Computed values

Calculations on Hf2ZrO (Cc) with MACE-MPA-0 (machine-learned potential) yield an E$_{f}$ of -1.44 eV per atom.
With LDA, we obtain for C$_{4}$H$_{4}$I$_{2}$ZnN$_{2}$ (C2/c, #15) (remark: doubtful: it includes the strain energy of another functional's geometry) an E$_{f}$ of -0.26 eV per atom.
With HSE, we obtain for NiGa$_{4}$ (P3$_{1}$21, #152) an E$_{f}$ of -0.18 eV per atom.
Calculations on TiCo6Si5 (Cmmm) with GGA-PBEsol yield an E$_{f}$ of -0.60 eV per atom.
With GGA-PBEsol, we obtain for PuGa (R$\bar{3}$m, #166) (remark: not the ground state) an E$_{f}$ of -0.29 eV per atom.
With SevenNet-0 (machine-learned potential), we obtain for Ba3Sr3Pb2SiGe3 (C2) an E$_{f}$ of -0.56 eV per atom.
With r²SCAN, we obtain for Sb$_{4}$Al$_{3}$P$_{6}$As (R3m, #160) an E$_{f}$ of -0.12 eV per atom.
With LDA, we obtain for YCrFeCoC (Pmmm, #47) an E$_{f}$ of -0.03 eV per atom.
With HSE, we obtain for Rh$_{2}$Al$_{3}$ (I4/mmm, #139) (remark: doubtful: it includes the strain energy of another functional's geometry) an E$_{f}$ of -1.08 eV per atom.
With GGA-PBEsol, we obtain for Ga$_{4}$Al$_{3}$Sb$_{2}$As$_{5}$ (R3m, #160) an E$_{f}$ of -0.26 eV per atom.
With r²SCAN, we obtain for Ti$_{2}$Co$_{2}$Cu$_{2}$PbAl (P$\bar{4}$m2, #115) an E$_{f}$ of -0.16 eV per atom.
Calculations on RhPt4Ag3 (P3m1) with LDA (remark: doubtful: it includes the strain energy of another functional's geometry) yield an E$_{f}$ of 0.08 eV per atom.
Calculations on Zr2Ag2ZnF14 (C2/m) with mBEEF (remark: doubtful: it includes the strain energy of another functional's geometry) yield an E$_{f}$ of -2.93 eV per atom.
Calculations on Si$_{5}$C (Fmmm, #69) with PET-OMAD-S (machine-learned potential) yield an E$_{f}$ of 0.44 eV per atom.
Calculations on InGaSb$_{2}$ (P4/mmm, #123) with GGA-PBEsol yield an E$_{f}$ of 0.05 eV per atom.
With rSCAN, we obtain for Ta$_{2}$Pt (I4/mcm, #140) (remark: doubtful: it includes the strain energy of another functional's geometry) an E$_{f}$ of -0.46 eV per atom.
Calculations on YGe2 (Cmcm) with GGA-PBEsol yield an E$_{f}$ of -0.70 eV per atom.
With PET-OMAD-S (machine-learned potential), we obtain for La$_{3}$Y$_{3}$Pd$_{8}$ (R3, #146) an E$_{f}$ of -0.85 eV per atom.
With GGA-PBEsol, we obtain for PtNi$_{7}$ (P$\bar{6}$m2, #187) an E$_{f}$ of 0.00 eV per atom.
Calculations on TaWNiAl (F$\bar{4}$3m, #216) with GGA-PBEsol yield an E$_{f}$ of 0.00 eV per atom.
With r²SCAN, we obtain for Ti9Al3CN2 (P-3m1) an E$_{f}$ of -0.93 eV per atom.
Calculations on LiNa2AgO2 (I4/mmm) with HSE (remark: doubtful: it includes the strain energy of another functional's geometry) yield an E$_{f}$ of -1.10 eV per atom.
Calculations on V$_{6}$Zn$_{2}$N (P4/mmm, #123) with rSCAN (remark: doubtful: it includes the strain energy of another functional's geometry) yield an E$_{f}$ of -0.38 eV per atom.
With PET-OMat-S (machine-learned potential), we obtain for MnRhCoGe (F$\bar{4}$3m, #216) an E$_{f}$ of -0.32 eV per atom.